silylated α-cristobalite SiO2(101) (OSiMe3 coverage 2.4 nm⁻², OH coverage 2.4 nm⁻²), band of the antisymmetric C-H stretch of CH3 bonded to Si (10 modes per cell) at the reacting site after the step O-H* + SiMe3(NMe2) → O-SiMe3* + HNMe2, cell covering 1.6 square nanometres; rev-vdW-DF2 (remark: such values missed their lab check in r2SCAN+rVV10; one of several forms of this termination; the product may have lower forms); harmonic band position averaged over modes with intensities as weights 3021 cm-1
ferroelectric orthorhombic hafnia, magnesium–carbon complex (Mg_{Hf}–C_{O}), charge +2, at a 3-fold site of O, C1 symmetry, local vibrational mode: the 3rd highest of 3; PBEsol at r2SCAN's lattice (remark: its lab check passed, but had no case like this; may lie within the host's longitudinal optical band); ω_harm 780 cm-1
clean (111) surface of iridium, band of the antisymmetric C-H stretch of CH3 bonded to Al and Ir (the higher in wavenumber of 2 such; one mode per cell) at the reacting site before the step Cl* + AlMe2* → AlMe2Cl (earlier: AlMe2Cl monomer dissociates at its bond to Cl), cell covering 1.0 square nanometres; r2SCAN+rVV10 (remark: such values missed their lab check in r2SCAN+rVV10); harmonic vibrational wavenumber ν̃ 3068 cm-1; anharmonic wavenumber ν̃_anh (Morse approximation) 2935 cm-1; ω_harm (D in place of H) 2264 cm-1
β-Si3N4(0001) functionalized with OH at 6.0/nm² and NH at 6.0/nm², band of the symmetric C-H stretch of CH3 bonded to N (6 modes per cell) at the reacting site after the step O-H* + Hf(NMe2)4 → O-Hf(NMe2)3* + HNMe2, cell covering 1.5 square nanometres; PBEsol (remark: such values missed their lab check in r2SCAN+rVV10; the product may have lower forms); harmonic band position averaged over modes with intensities as weights 2876 cm-1
H/Si(100)-(2×1) at 1 ML coverage (one H on each dimerized Si), band of the C-C stretch of CH3 bonded to C (mixed with the rock of CH3 bonded to C; the higher in wavenumber of 2 such; one mode per cell) at the reacting site after the step Si-H* + Ru(EtCp)(dmpd) → Si-Ru(EtCp)* + Hdmpd (dmpd = 2,4-dimethylpentadienyl), cell covering 1.2 square nanometres; r2SCAN+rVV10 (remark: the product may have lower forms); harmonic vibrational wavenumber ν̃ 1073 cm-1
clean (0001) surface of ruthenium, band of the skeletal bend at N bonded to two C and Ru (mixed with the skeletal bend at Ru bonded to N and 9 Ru; one mode per cell) at the reacting site after the step SiH3(NiPr2) → SiH3* + NiPr2*, cell covering 1.0 square nanometres; PBEsol (remark: such values missed their lab check in r2SCAN+rVV10; the product may have lower forms); harmonic vibrational wavenumber ν̃ 530 cm-1
wurtzite gallium(III) nitride, nitrogen–aluminum complex (N_{i}–Al_{Ga}), charge 0, C1 symmetry, local vibrational mode: the 5th highest of 6, in a phonon gap; r2SCAN (remark: its lab check passed, but had no case like this); ω_harm 400 cm-1; harmonic vibrational frequency with the defect's ¹⁴N replaced by ¹⁵N 400 cm-1
hydroxylated α-Al2O3(0001), with 15.3 bridging OH per nm², band of the bend of CH bonded to two C and Ru (mixed with the bend of OH bonded to two Al; the 5th highest in wavenumber of 5 such; 5 modes per cell) at the reacting site after the step O-H* + Ru(EtCp)2 → O-Ru(EtCp)* + EtCpH, 1.4 nm² cell; rev-vdW-DF2 (remark: such values missed their lab check in r2SCAN+rVV10; the product may have lower forms); harmonic band position averaged over modes with intensities as weights 792 cm-1